In the lab, K (Im-3m) shows a work function of 2.3 eV (approximate). At the r2SCAN+rVV10 level, the body-centered cubic K(001) surface (13.0 Å slab) shows a workfunction of 2.17 eV.